Compound & Space group & System & Functional & Remark & Result \\
\hline
cubic SbTa3 & Pm-3m & - & BEEF-vdW & - & orientationally averaged unscreened plasma frequency 2.370 eV; direction-averaged ρλ 40.07 10⁻¹⁶ Ω m² \\
hexagonal MgPd5 & P-62m & - & r2SCAN & - & orientationally averaged unscreened plasma frequency 3.818 eV; ab-plane unscreened plasma frequency 3.890 eV; ωp ∥ c 3.670 eV; direction-averaged ρλ 12.58 10⁻¹⁶ Ω m²; ρλ figure of merit for basal-plane transport 12.32 10⁻¹⁶ Ω m²; out-of-plane (c-axis) ρλ product 13.14 10⁻¹⁶ Ω m² \\
cubic Ag4PdSr & F-43m & - & PBEsol & - & orientationally averaged unscreened plasma frequency 4.766 eV; direction-averaged ρλ 17.81 10⁻¹⁶ Ω m²; ν_VRH 0.352; longitudinal sound velocity vl (polycrystalline) 3.751 km s⁻¹; polycrystalline shear wave velocity 1.791 km s⁻¹; elastic Debye temperature θD 223.2 K \\
SrCuAlSi2 & I-4m2 & - & PBEsol & doubtful & orientationally averaged unscreened plasma frequency 3.537 eV; ab-plane unscreened plasma frequency 3.783 eV; ωp ∥ c 2.985 eV; direction-averaged ρλ 26.49 10⁻¹⁶ Ω m²; ρλ figure of merit for basal-plane transport 24.38 10⁻¹⁶ Ω m²; out-of-plane (c-axis) ρλ product 32.06 10⁻¹⁶ Ω m² \\
cubic AgPd4Y & F-43m & - & PBEsol & - & orientationally averaged unscreened plasma frequency 4.517 eV; direction-averaged ρλ 11.56 10⁻¹⁶ Ω m²; ν_VRH 0.320; longitudinal sound velocity vl (polycrystalline) 4.779 km s⁻¹; polycrystalline shear wave velocity 2.462 km s⁻¹; elastic Debye temperature θD 319.1 K \\
tetragonal BaGe3Si & I4mm & - & PBEsol & - & orientationally averaged unscreened plasma frequency 5.650 eV; ab-plane unscreened plasma frequency 6.221 eV; ωp ∥ c 4.286 eV; direction-averaged ρλ 13.79 10⁻¹⁶ Ω m²; ρλ figure of merit for basal-plane transport 12.11 10⁻¹⁶ Ω m²; out-of-plane (c-axis) ρλ product 19.09 10⁻¹⁶ Ω m² \\
cubic ordered Ba0.5Sr0.5 & Fd-3m & - & r2SCAN & doubtful & orientationally averaged unscreened plasma frequency 1.578 eV \\
tetragonal barium digermanide (BaGe2) & I4_1/amd & using the BaSi2 cell parameters & r2SCAN & doubtful & orientationally averaged unscreened plasma frequency 2.933 eV; ab-plane unscreened plasma frequency 3.187 eV; ωp ∥ c 2.344 eV \\
tetragonal GeKO3 & P4mm & using the KSnO3 cell parameters & r2SCAN & - & orientationally averaged unscreened plasma frequency 1.715 eV; ab-plane unscreened plasma frequency 2.091 eV; ωp ∥ c 0.282 eV; direction-averaged ρλ 25.27 10⁻¹⁶ Ω m²; ρλ figure of merit for basal-plane transport 17.11 10⁻¹⁶ Ω m²; out-of-plane (c-axis) ρλ product 540.9 10⁻¹⁶ Ω m² \\
cubic ordered Ba0.5Ca0.5 & Fd-3m & - & r2SCAN & - & orientationally averaged unscreened plasma frequency 1.926 eV; direction-averaged ρλ 44.70 10⁻¹⁶ Ω m² \\
hexagonal GePtTi & P6_3/mmc & - & PBEsol & - & orientationally averaged unscreened plasma frequency 4.853 eV; ab-plane unscreened plasma frequency 3.293 eV; ωp ∥ c 6.997 eV; direction-averaged ρλ 9.255 10⁻¹⁶ Ω m²; ρλ figure of merit for basal-plane transport 23.12 10⁻¹⁶ Ω m²; out-of-plane (c-axis) ρλ product 4.208 10⁻¹⁶ Ω m² \\
cubic Mg4RbSr & F-43m & using the BaSrMg4 cell parameters & r2SCAN & - & orientationally averaged unscreened plasma frequency 4.150 eV; direction-averaged ρλ 16.06 10⁻¹⁶ Ω m² \\